crystal  space group  system  method  remark  ²⁷Al Fermi contact coupling A_iso [MHz]  ²⁷Al anisotropic hyperfine constant b (A∥ = a + 2b) [MHz]
alpha-Al2O3  R-3c  P on Al's site, charge -1, spin 1/2, about C3 symmetry, nucleus: Al with 6 O at 1.87 to 1.98 Å, 3.18 Å from the atom with the most spin  PBEsol on HSE06 geometries  the isotropic part lacks core polarization  -3.54  1.09
wurtzite aluminum nitride  P63mc  antisite N on the Al sublattice, charge +1, spin 1/2, about Cs symmetry, nucleus: Al with 4 N at 1.86 to 1.98 Å, 2.85 Å from the atom with the most spin, mean of 2 alike  DD-PBE0 on HSE06 geometries  the isotropic part lacks core polarization  6.05  1.52